Calculated properties

Crystal  System  Theory  Remark  Segregation energy from a substitutional site in bulk Ru (negative if bound) [eV]
In at the (11$\bar{2}$2)[1$\bar{1}$00] symmetric tilt grain boundary of hcp Ru  solute at the most compressed Ru site of the GB, 1 atom per 0.95 nm²  r²SCAN  this method missed its lab check  -0.08